Computed values

| Formula | Symmetry | Case | Method | Remark | Result |
|---|---|---|---|---|---|
| orthorhombic Hf2V2CN2 | Imm2, orthorhombic | - | DFT-PBEsol | - | lowest optical phonon at the zone centre (negative if imaginary) 125.5 cm⁻¹ |
| cubic Sc4PSe3 | Pm-3m, cubic | under biaxial strain of +2% in the (111) plane | HSE03 | - | lowest optical phonon at the zone centre (negative if imaginary) 78.81 cm⁻¹ |
| cubic TiNi2 | Fd-3m, cubic | uniaxial [001] strain of +0.8% | DFT-HSE06 | - | lowest optical phonon at the zone centre (negative if imaginary) -78.83 cm⁻¹ |
| monoclinic Ge4Si3C | Pm, monoclinic | under biaxial strain of -2.4% in the (100) plane | DFT-r2SCAN | - | lowest optical phonon at the zone centre (negative if imaginary) 58.79 cm⁻¹ |
| orthorhombic gallium monoxide | Immm, orthorhombic | - | DFT-r2SCAN | - | lowest optical phonon at the zone centre (negative if imaginary) 155.8 cm⁻¹; mean lattice thermal conductivity at 300 K 16.68 W/(m K); mean lattice thermal conductivity at 300 K with a single isotope of each element 16.79 W/(m K) |
| wurtzite gallium nitride | - | +4.5% shear deformation between [1-100] and [11-20] | DFT-HSE06 | - | lowest optical phonon at the zone centre (negative if imaginary) 142.3 cm⁻¹ |
| tetragonal Al5As2Sb3 | I-4m2, tetragonal | - | PET-OMAD-S (machine-learned potential) | - | lowest optical phonon at the zone centre (negative if imaginary) 52.42 cm⁻¹; mean lattice thermal conductivity at 300 K 22.79 W/(m K); lattice thermal conductivity across the c axis at 300 K 26.48 W/(m K); mean lattice thermal conductivity at 300 K with a single isotope of each element 23.05 W/(m K) |
| hexagonal SrLiBi | P-6m2, hexagonal | - | HISS+SOC | - | lowest optical phonon at the zone centre (negative if imaginary) 75.30 cm⁻¹ |
| triclinic CaGe2O5 | P-1, triclinic | +2% biaxial (100) strain at constant perpendicular cell length | DFT-HSE06 | - | lowest optical phonon at the zone centre (negative if imaginary) 89.71 cm⁻¹ |
| monoclinic In2SSe2 | Cm, monoclinic | - | SevenNet-0 (machine-learned potential) | - | lowest optical phonon at the zone centre (negative if imaginary) 33.81 cm⁻¹ |
| monoclinic AuPS2 | Pm, monoclinic | +2% biaxial (100) strain at constant perpendicular cell length | vdW-DF2 | - | lowest optical phonon at the zone centre (negative if imaginary) 52.54 cm⁻¹ |
| Ga2Al2P3Sb | C2 | - | GFN1-xTB (tight binding) | - | lowest optical phonon at the zone centre (negative if imaginary) 71.55 cm⁻¹ |
| monoclinic AgHgPSe4 | Pc, monoclinic | - | DFT-r2SCAN | - | lowest optical phonon at the zone centre (negative if imaginary) 29.06 cm⁻¹; mean electronic relative permittivity 8.380; long-wavelength refractive index (mean over directions) 2.895 |
| tetragonal Ni5Au | P4/mmm, tetragonal | - | PET-OMat-S (machine-learned potential) | - | lowest optical phonon at the zone centre (negative if imaginary) 74.76 cm⁻¹ |
| tetragonal Ca3LaFe4C4 | I4mm, tetragonal | under biaxial strain of -1.5% in the (100) plane | SevenNet-0 (machine-learned potential) | - | lowest optical phonon at the zone centre (negative if imaginary) 64.94 cm⁻¹ |
| tetragonal Ru2NiAl3 | P4/mmm, tetragonal | - | HSE12 | - | lowest optical phonon at the zone centre (negative if imaginary) 124.0 cm⁻¹ |
| 3R-WS2 | R3m | +2.25% shear strain between [11-20] and [0001] | GFN1-xTB (tight binding) | doubtful: it relaxed to a cell whose proportions differ from the given one's by over 8% | lowest optical phonon at the zone centre (negative if imaginary) 309.3 cm⁻¹ |
| rhombohedral H4SnNCl3 | R3, rhombohedral | - | MACE-MPA-0 (machine-learned potential) | - | lowest optical phonon at the zone centre (negative if imaginary) 56.14 cm⁻¹ |
| orthorhombic Zn4SSe2Te | Pmm2, orthorhombic | - | MACE-MPA-0 (machine-learned potential) | - | lowest optical phonon at the zone centre (negative if imaginary) 45.14 cm⁻¹ |
| Co2HfSi2 | I4/mmm | - | MACE-MPA-0 (machine-learned potential) | - | lowest optical phonon at the zone centre (negative if imaginary) 102.7 cm⁻¹ |
| tetragonal Mg5OSe4 | I-4m2, tetragonal | - | DFT-r2SCAN | - | lowest optical phonon at the zone centre (negative if imaginary) 51.09 cm⁻¹ |
| NaZr2PTe2 | R-3m | - | DFT-r2SCAN | - | lowest optical phonon at the zone centre (negative if imaginary) 77.66 cm⁻¹ |
| orthorhombic Ti3GaC | Cmcm, orthorhombic | uniaxial [001] strain of -0.8% | DFT-r2SCAN | - | lowest optical phonon at the zone centre (negative if imaginary) 139.7 cm⁻¹ |
| monoclinic Y6C2NO3 | C2/m, monoclinic | - | SevenNet-0 (machine-learned potential) | - | lowest optical phonon at the zone centre (negative if imaginary) 107.3 cm⁻¹ |
| monoclinic V2WO8 | Cm, monoclinic | - | DFT-PBEsol | - | lowest optical phonon at the zone centre (negative if imaginary) 31.88 cm⁻¹; mean electronic relative permittivity 6.116; long-wavelength refractive index (mean over directions) 2.473 |
| trigonal GaAl5SbAs5 | P3m1, trigonal | under biaxial strain of -3% in the (0001) plane | SevenNet-0 (machine-learned potential) | - | lowest optical phonon at the zone centre (negative if imaginary) 34.32 cm⁻¹ |
| cubic Be2Zn | Fd-3m, cubic | - | N12 | - | lowest optical phonon at the zone centre (negative if imaginary) 239.4 cm⁻¹ |
| rhombohedral PdPtH6 | R-3, rhombohedral | under biaxial strain of +1.6% in the (10-10) plane | DFT-r2SCAN | - | lowest optical phonon at the zone centre (negative if imaginary) 125.7 cm⁻¹ |
| LuTiSbO6 | P312 | - | DFT-PBEsol | - | lowest optical phonon at the zone centre (negative if imaginary) 94.99 cm⁻¹; mean electronic relative permittivity 4.890; long-wavelength refractive index (mean over directions) 2.211; birefringence (extraordinary less ordinary index) -0.244 |
| orthorhombic Ru2CuAl3 | Cmmm, orthorhombic | - | DFT-PBEsol | - | lowest optical phonon at the zone centre (negative if imaginary) 131.7 cm⁻¹ |
| cubic ScRhFeCd | F-43m, cubic | - | PET-OMat-S (machine-learned potential) | - | lowest optical phonon at the zone centre (negative if imaginary) 118.5 cm⁻¹ |
| β-MoNi4 | - | under biaxial strain of +1.5% in the (001) plane | DFT-r2SCAN | - | lowest optical phonon at the zone centre (negative if imaginary) 199.7 cm⁻¹ |